First-principles data

GGA-PBEsol gives a substitutional Fe impurity at the In site (site 3 of 3) in Pt3In2 (P63/mmc, hexagonal) (1 in 16) a density of states within about 0.4 eV of the Fermi level of 0.286 states/eV per atom, a spin polarisation near the Fermi level of -17.16 %, a net spin moment of the cell of 4.226 μB and a largest spin moment on one atom of 3.419 μB. GGA-PBEsol gives a substitutional S impurity at the N site in TiMoCN (P63mc, hexagonal) (1 in 8) a density of states within about 0.4 eV of the Fermi level of 0.627 states/eV per atom, a spin polarisation near the Fermi level of 1.76 %, a net spin moment of the cell of 4.692 μB and a largest spin moment on one atom of 0.359 μB.